First-principles data

DFT-PBE gives the (0001) β-Si<sub>3</sub>N<sub>4</sub> surface (film thickness 7.3 Å) an EA of 3.9 eV. In the lab, Si3N4 (amorphous) shows an electron affinity of 2.1 eV.